Calculated properties

compound & symmetry & case & functional & result \\
\hline
MgZrCu$_2$ & No. 225 & - & DFT-r2SCAN & imaginary part of the interband dielectric function at 3 eV 8.9; imaginary part of the interband dielectric function at 5 eV 12 \\
In$_6$Ga$_3$Sn & No. 155 & - & DFT-r2SCAN & ω$_p$ 6.54 eV; √⟨v_F²⟩ 10.2 ×10⁵ m/s; bulk resistivity × electron mean free path 12.5 ×10⁻¹⁶ Ω m²; min. plasma freq. 5.69 eV; maximum plasma frequency 6.92 eV; ρλ product along the best axis 11.5 ×10⁻¹⁶ Ω m² \\
Ba$_3$Ga$_2$Al$_4$ & No. 12 & - & DFT-r2SCAN & reflectance at a wavelength of 450 nm 48 %; reflectance at a wavelength of 550 nm 47 %; reflectance at a wavelength of 633 nm 45 %; reflectance at a wavelength of 650 nm 45 % \\
BaScSn & No. 129 & - & DFT-r2SCAN & fractional change in magnetic moment per fractional change in volume 0.40; bulk modulus 31.8 GPa \\
Sc$_2$Pd$_2$Sn & No. 166 & - & DFT-r2SCAN & shortest Sc–Pd bond length 2.74 Å; shortest Pd–Sn bond length 2.89 Å \\
SrCa4(PO4)3F & P63 & - & DFT-r2SCAN & density of states effective mass for electrons 0.52 m_0; conduction band effective density of states N$_c$ at room temperature 9.3e+18 cm^-3; E$_{CB2}$ − E$_{CB1}$ 0.52 eV; effective mass of holes 12 m_0; density of states effective mass of holes 12 m_0; hole effective density of states (Nv) at room temperature 1.1e+21 cm^-3 \\
Y2MgCo2 & C2/c & - & DFT-r2SCAN & average Bader volume per Y atom 17.9 Å3; average Bader volume per Mg atom 9.4 Å3; average Bader volume per Co atom 29.0 Å3 \\
ScZr$_2$Cu$_3$ & No. 65 & - & DFT-r2SCAN & volume magnetization μ$_{0M}$ 0.18 T; spin polarisation at the Fermi level 23 % \\
La2Fe12Si7 & P-6 & - & DFT-r2SCAN & volume magnetization μ$_{0M}$ 1.06 T; spin polarisation at the Fermi level -17 % \\
Zn$_3$In$_2$S$_6$ & No. 156 & - & r2SCAN+rVV10 & bulk modulus K 68 GPa \\
Lu4Zr3O12 & P1 & - & DFT-r2SCAN & elastic stiffness C24 -8.6 GPa; elastic stiffness C25 -10.0 GPa; elastic stiffness C26 18.4 GPa; elastic stiffness C34 19.4 GPa; elastic stiffness C35 1.9 GPa; elastic stiffness C36 -15.0 GPa \\
Ti$_3$Ni$_3$Pt$_2$ & No. 47 & - & DFT-r2SCAN & fractional change in magnetic moment per fractional change in volume 1.88; bulk modulus 202 GPa \\
BaPbGeO$_4$ & No. 19 & - & DFT-r2SCAN & energy offset between the first and second valence bands 0.00 eV \\
NaGaSi$_3$O$_8$ & No. 2 & - & DFT-r2SCAN & energy above the convex hull 1 meV/atom; atomisation energy per atom 5.89 eV atom⁻¹; density 3.01 g/cm³ \\
CoFeAlO$_4$ & No. 91 & - & DFT-HSE06 & largest sphere-integrated Fe moment magnitude 4.04 μB; largest sphere-integrated Co moment magnitude 2.50 μB; largest sphere-integrated O moment magnitude 0.15 μB \\
Cs$_4$Na$_2$ScGaF$_{12}$ & No. 166 & - & DFT-HSE06 & calculated band gap 8.91 eV \\
Sr$_3$Y$_3$ScTe$_8$ & No. 166 & - & r2SCAN+rVV10 & bulk modulus K 44 GPa \\
Cs(NH$_3$)$_2$NH$_2$ & No. 20 & - & r2SCAN+rVV10 & ΔE$_f$ -0.39 eV atom⁻¹ \\
Zr2CuAg & P4mm & - & DFT-r2SCAN & avg. Im ε$_{inter}$ for λ from 800 to 2500 nm 18 \\
Sr$_2$Pd$_3$AgSn$_4$ & No. 115 & - & DFT-r2SCAN & hyperbolic window width 0.00 eV; avg. Im ε$_{inter}$ for λ from 800 to 2500 nm 31 \\
Tl$_2$CuMnCl$_6$ & No. 87 & - & r2SCAN+U & volume magnetization μ$_{0M}$ 0.19 T \\
Rh2ErGe2 & I4/mmm & - & DFT-r2SCAN & lightness (L*) 76; a* value 0.00; b* value 7; chroma (C*$_{ab}$) 7 \\
K$_3$AcSb$_2$O$_6$ & No. 164 & 121Sb Mössbauer spectrum & DFT-r2SCAN & δ$_{IS}$ (Sb, rel. to InSb) 0.52 mm/s; Sb quadrupole coupling constant 13.95 mm/s; electric field gradient (EFG) V$_{zz}$ at antimony nuclei -31.8 ×10²¹ V/m²; EFG asymmetry parameter η at the Sb site 0.00 \\
Tl$_2$ZnMnF$_6$ & No. 225 & - & r2SCAN+U & electric field gradient (EFG) V$_{zz}$ at thallium nuclei 0.00 ×10²¹ V/m²; electric field gradient (EFG) V$_{zz}$ at zinc nuclei 0.005 ×10²¹ V/m²; EFG asymmetry parameter η at the Zn site 0.00; Zn quadrupolar coupling constant C$_Q$ (absolute value) 0.015 MHz; highest NQR transition frequency for Zn 0.004 MHz; electric field gradient (EFG) V$_{zz}$ at manganese nuclei 0.011 ×10²¹ V/m² \\